Simulation summary

rhombohedral K2Pd2Ge (R-3m, No. 166) by r²SCAN+rVV10 → formation energy per atom -0.27 eV per atom
orthorhombic CaZrO3 (Pnma) by r²SCANh → formation energy per atom -3.62 eV per atom [observed: formation enthalpy = -1766.9 kJ/mol, or -3.6625 eV/atom (perovskite, 298.15 K)]
LiZr3Te6 (P-31m) by optB86b-vdW → formation energy per atom -0.95 eV per atom
orthorhombic HoNiGa4 (Cmcm, No. 63) by DFT-r2SCAN → formation energy per atom -0.56 eV per atom